When the As_Cr defect in alpha-TiCr2 (1 out of 16) is calculated with r2SCAN, the a-axis lattice constant is 6.837 Å, the average distance from the dopant site to its 6 nearest neighbors is 2.478 Å and the ΔV_atom/V_atom is 0.578 %.